Computed values

Calculations on Mn-doped Σ7 (321)[-111] symmetric tilt grain boundary in fcc Ir (substituting for Ir 3.5 Å from the boundary plane, one solute atom per 0.83 nm²) with DFT-r2SCAN (remark: this method missed its lab check) yield a segregation energy from a substitutional site in bulk Ir (negative if bound) of -0.06 eV.